Crystal; Symmetry; Case; Theory; Remark; Result
RuCl2(CO)3 adsorbed on Al-terminated RuAl(100) precovered with 13.0 H per nm²; -; 1.07 nm² cell; rev-vdW-DF2; "this method missed its lab check on clean surfaces; the layer rearranges into a higher form than its reference, and a lower one may exist; it may split as it lands"; adsorbate binding energy (negative = attractive) -4.79 eV
orthorhombic antipolar Hf0.5Zr0.5O2 (space group No. 61, Pbca) containing barium on 3.12% of its cation sites and charge-balancing oxygen vacancies on 1.56% of its O sites; -; polar-phase (111) in-plane lattice, ε∥ = -1%, this phase in its lowest-energy epitaxial orientation, single quasirandom Zr16Hf15BaO63 supercell; r2SCAN+rVV10; not checked against measurements; ΔE vs. polar Pca21 film -22.7 meV per formula unit
reaction of SiCl(CH3)2(OH) with H2O to form SiCl(CH3)(OH)2 and CH4 in the gas phase; -; -; ωB97X-D3(BJ); -; "Si–O internuclear separation for the new bond in the first-listed product 1.63 Å; Mayer's bond order for the new silicon-oxygen bond in the first-listed product 1.28; Hirshfeld partial charge on the Si atom of the first product 0.48 e; interatomic distance R(H-C) of the newly created bond in the second product 1.10 Å; second-product Mayer bond order for the newly created H–C bond 1.00"
vacuum-separated ZrO2 (010) slab containing 6 cation planes and constructed from the non-centrosymmetric orthorhombic structure (space group Pca2_1); -; polar axis c, 2×1 cell, bare, 1 Si for Zr per 54 Å² cell, dopants in the outermost cation layer; r2SCAN+rVV10; not checked against measurements; "layer-resolved mean bond-vector change on doping, cation layer 1 from the dopant side 0.45 Å; layer-resolved mean bond-vector change on doping, cation layer 2 from the dopant side 0.22 Å; layer-resolved mean bond-vector change on doping, cation layer 3 from the dopant side 0.07 Å; layer-resolved mean bond-vector change on doping, cation layer 4 from the dopant side 0.02 Å; layer-resolved mean bond-vector change on doping, cation layer 5 from the dopant side 0.01 Å; layer-resolved mean bond-vector change on doping, cation layer 6 from the dopant side 0.01 Å"
rearranged hexagonal La2O3(0001) surface, hydroxylated with OH groups, with 10.0 Br/nm² substituted one-for-one for OH; -; removal of one surface atom as LaBr3(g), 1.20 nm² supercell; RPBE//r2SCAN+rVV10; "not checked against measurements; a rebuilt layer, which a real surface needn't reach; an upper bound"; ΔE_removal at the most favorable site found, with any ligands drawn from the surface 3.74 eV
Si2H6 adsorbed on Si-terminated Mo3Si(110) precovered with 7.4 Br per nm²; -; 1.35 nm² cell; rev-vdW-DF2; "a rough estimate, and no saddle; the path's top lies elsewhere"; energy for the molecule to squeeze through the adlayer, with the gas-phase molecule as zero 0.65 eV
missing O atom with added H near the Al2O3-on-As-terminated-In0.5Ga0.5As(001) interface; -; 1.0 Å into amorphous Al2O3 from interface 1, the upper As-terminated In0.5Ga0.5As(001) face against Al2O3; r²SCAN; "one site in one model; includes a wider rearrangement of the stack; not checked against measurements"; "H binding energy (positive if bound) relative to interstitial H 5.0 Å into amorphous Al2O3, Fermi level at the VBM of In0.5Ga0.5As -0.42 eV; binding energy of H relative to an interstitial H 5.0 Å into the amorphous Al2O3, EF at the In0.5Ga0.5As midgap (positive = bound) -0.61 eV; binding energy of H relative to an interstitial H 5.0 Å into the amorphous Al2O3, EF at the conduction-band minimum of In0.5Ga0.5As (positive = bound) -0.81 eV"
zircon-type HfSiO4; -; defect pair of a B-on-Si substitution and an Al-on-Si substitution (BSi–AlSi), charge -1, spin 1/2, about Cs symmetry, nucleus: Hf with 8 O at 2.07 to 2.31 Å, 2.31 Å from the atom with the most spin; HSE06; the isotropic part lacks core polarization; "¹⁷⁷Hf isotropic hyperfine parameter a_iso -11.3 MHz; axial part (A∥ − A_iso)/2 of the ¹⁷⁷Hf hyperfine tensor -0.65 MHz"
polar orthorhombic HfO2; Pca21; defect pair of a Zr-on-Hf substitution and a Zr-on-Hf substitution (ZrHf–ZrHf), charge -1, spin 1/2, about C1 symmetry, nucleus: Zr with 7 O at 2.08 to 2.40 Å, part of the defect, 3.23 Å from the atom with the most spin; HSE06; "hardly checked against measurements for such a metal; much of the isotropic part may be the PAW potential's error; the isotropic part is numerically unsure by about 3 MHz; the electron may be partly the host's own; the orbital term is left out, and may be large; the isotropic part lacks core polarization"; ⁹¹Zr isotropic hyperfine coupling constant 45.6 MHz
ZnTe; F-43m; Fe interstitial defect (Fe_i); DD-RSH-CAM; "a lower state may be missing; spin-orbit coupling matters here, and is left out; less sure for a partly filled d or f shell; the guest may have taken a host atom's site; this method missed its lab check"; "trap level Et − Ev (0/+1) 1.71 eV; trap depth Ec − Et (0/+1) 1.09 eV"
5.3 nm⁻² HF adsorbed on β-Si3N4(0001) with 6.0 nm⁻² OH and 6.0 nm⁻² NH; -; 1.50 nm² supercell; r2SCAN+rVV10; "a rebuilt layer, which a real surface needn't reach; the starting surface has a lower form"; vacuum level shift relative to the unmodified surface, referenced to the electrostatic potential deep in the slab -1.10 eV
zinc-blende GaAs; F-43m; Ta-on-Ga substitution (TaGa), charge +1, spin 1/2, about D2d symmetry, nucleus: Ta with 4 As at 2.50 Å, part of the defect and with the most spin; DD-PBE0 on HSE06 geometries; "transition-metal guests' couplings missed their lab check; much of the isotropic part may be the PAW potential's error; the PAW potential made test molecules' isotropic parts too large; the orbital term is left out, and may be large; the isotropic part lacks core polarization"; isotropic hyperfine interaction parameter for tantalum-181 -169 MHz
amorphous In-Ga-Zn oxide (In:Ga:Zn = 10:1:1); -; "In atom (neighbours O at 2.11, 2.24, 2.24, 2.33 and 2.38 Å; H at 1.76 Å; nearest metal Zn at 3.13 Å; 1.76 Å from the defect) at interstitial H (charge -1; as H on metal; nearest metals In at 1.8 Å, Zn at 2.7 Å, In at 2.9 Å, In at 3.3 Å and Ga at 3.3 Å)"; LAK ΔSCF on r2SCAN geometries; "not checked against measurements; a learned potential made the glass; the structure isn't a minimum in HSE06; usually not the lowest form at this charge; without the cell's charged background, about 0.2 eV higher per unit of positive charge"; ΔBE(In 3d) relative to the In mean in the defect-free film -0.01 eV
interstitial H near the interface of Al2SiO5 on GaN(0001); -; 3.3 Å into the amorphous Al2SiO5 from interface 2, the N face, (000-1), of GaN against Al2SiO5, bonded to 1 O at charge +1, bonded to 2 Al at charge -1, Fermi level at the VBM of GaN, against H2 molecules; r²SCAN; "one site in one model; not checked against measurements"; "defect formation energy in charge state +1 -1.92 eV; defect formation energy in charge state 0 2.34 eV"
β-Ga2O3; C2/m; Si interstitial defect (Si_i), defect charge +4, concentration 1e20 cm⁻³, carrier-phonon scattering not included; PBEsol (partly with r2SCAN force constants) + T-matrix and Boltzmann transport; "the same calculation in r2SCAN missed its lab check on dopants that give free carriers; the defect's scattering is probably a little low; rough, as a distortion around the defect is nearly unstable"; "mean defect-induced phonon scattering rate at 1.5 THz 160 ns⁻¹; mean defect-induced phonon scattering rate at 2 THz 200 ns⁻¹; mean defect-induced phonon scattering rate at 3 THz 290 ns⁻¹; mean defect-induced phonon scattering rate at 4 THz 220 ns⁻¹; mean defect-induced phonon scattering rate at 6 THz 240 ns⁻¹"
gas-phase ligand exchange AlH(CH3CH(CH3)O)(CH3) + BH3 → AlH2(CH3CH(CH3)O) + BH2CH3; -; -; collision-limit rate theory on PW6B95-D3(BJ)//ωB97X-D3(BJ); "not checked against measurements; no saddle was found, and the real rate may be far lower; the pair may be trapped as a complex"; "common logarithm of an upper bound on the second-order rate coefficient in cm³ molecule⁻¹ s⁻¹ at 100 °C in the infinite-pressure limit -9.2; common logarithm of an upper bound on the second-order rate coefficient in cm³ molecule⁻¹ s⁻¹ at 200 °C in the infinite-pressure limit -9.2; common logarithm of an upper bound on the second-order rate coefficient in cm³ molecule⁻¹ s⁻¹ at 300 °C in the infinite-pressure limit -9.1; common logarithm of an upper bound on the second-order rate coefficient in cm³ molecule⁻¹ s⁻¹ at 400 °C in the infinite-pressure limit -9.1"